Simulation summary

Mo (space group No. 229), interstitial O paired with Ni substituting for Mo, 108-site supercell
functional: r²SCAN
Ni–O distance in the lowest-energy configuration found: 1.95 Å